Computed values

- C21H44LiN3Si2 [P1, No. 1]: r2SCAN+rVV10 occupation n_3p per Si atom 1.4, silicon 3p band centre (filled states only, valence band top at zero) -3.13 eV, occupation n_2p per C atom 3.1, carbon 2p band centre (filled states only, valence band top at zero) -5.21 eV, occupation n_2p per N atom 3.9, nitrogen 2p band centre (filled states only, valence band top at zero) -3.54 eV
- Ag2BeSiS4 [I-4]: r2SCAN occupation n_4d per Ag atom 9.9, silver 4d band centre (filled states only, valence band top at zero) -2.85 eV, occupation n_3p per Si atom 2.2, occupation n_3p per S atom 4.7, sulfur 3p band centre (filled states only, valence band top at zero) -3.22 eV
- BiLa6Te5 [C2/m, No. 12]: r2SCAN+rVV10 E_F-referenced center of mass of the occupied Bi 6p partial DOS -2.44 eV, occupation n_5s per Te atom 1.6, E_F-referenced center of mass of the occupied Te 5s partial DOS -12.25 eV, occupation n_5p per Te atom 4.4, E_F-referenced center of mass of the occupied Te 5p partial DOS -4.01 eV
- Ir3W2Zn [P4/mmm, No. 123]: r2SCAN bulk elastic modulus 297 GPa